cesium potassium indium chloride (CsKIn2Cl4) (P2/m) by r2SCAN+rVV10 → calculated band gap 2.54 eV
intermetallic Mg3ZrCd4 (P4/mmm) by r2SCAN → calculated band gap 0.00 eV
intermetallic TiRh2Pt5 (Pbam) by r2SCAN → calculated band gap 0.00 eV
PaH2I2 (R-3m) by HSE06 → calculated band gap 1.31 eV
cadmium selenide (CdSe) (Pmmn) by HSE06 → calculated band gap 1.61 eV; vs measured: CdSe (P63mc): band gap = 1.74 eV (300 K)
barium copper neptunium sulfide (BaCuNpS4) (P2_1/m) by HSE06 → calculated band gap 0.00 eV
calcium gallium chloride (Ca3Ga2Cl8) (C2/m) by HSE06 → calculated band gap 4.97 eV
CuMgMn3O8 (C2/m) by r2SCAN+U → calculated band gap 1.75 eV